WCl5/monolayer MoS2, freestanding, coverage 0.72 per nm², intact by r2SCAN+rVV10 => minimum nonbonded Cl(ads)···S(surf) distance 3.52 Å, largest change in W-Cl bond length on adsorption 0.011 Å